DFT results

Hf_Si defect near the polar-face SiO2/4H-SiC interface, 2.5 Å into the amorphous SiO2 from interface 2, the C face, (000-1), of 4H-SiC against SiO2, at a site bonded to 1 C + 3 O, Fermi level at the VBM of 4H-SiC, against hcp Hf and Si; HISS (remark: one site in one model; includes a wider rearrangement of the stack; its rebonding leaves an atom further out short of a bond; a hybrid's energy for a metal is a doubtful reference; not checked against measurements); defect formation energy in charge state +2: -1.91 eV; defect formation energy in charge state +1: -1.88 eV; defect formation energy in charge state 0: 0.21 eV; defect formation energy in charge state -1: 1.72 eV; defect formation energy in charge state -2: 4.78 eV
α-quartz SiO2(0001) with 9.7 geminal silanols per nm², band of the bend of OH bonded to Si (3 modes per cell) at the reacting site before the step O-H* + SiMe3(NMe2) → O-SiMe3* + HNMe2, 1.4 nm² cell; PBEsol (remark: not checked against measurements; rough, from few k-points); integrated IR absorption intensity per cell, summed over both in-plane polarisations: 260 km/mol
vacancy-compensated Sr-doped Hf0.5Zr0.5O2 in the antipolar Pbca structure, 3.12% Sr on cation sites, 1.56% V_O on O sites, clamped to the polar phase's (111) plane at +3% biaxial strain, in its own lowest orientation, one quasi-random Zr16Hf15SrO63 cell; r²SCAN+rVV10; effective CN of O: 3.3; mean bond distance of O to its bonded neighbours: 2.154 Å
gallium(III) arsenide, complex formed by antisite As on the Ga sublattice and interstitial H (As_Ga–H_i), charge 0, spin 1/2, about C3v symmetry, nucleus: As with 3 Ga at 2.45 to 2.46 Å and 1 As at 2.52 Å, with the most spin, mean of 3 alike; HSE06 (remark: this charge is never the stable one); quadrupole coupling constant e²qQ/h of ⁷⁵As: 101 MHz; quadrupole asymmetry parameter: 0.04; spin-up minus spin-down electron count in the atom's Voronoi cell: 0.187 electrons; PAW-sphere s spin population of the atom: 0.007 electrons; p-projected spin magnetization within the atom's PAW sphere: 0.096 electrons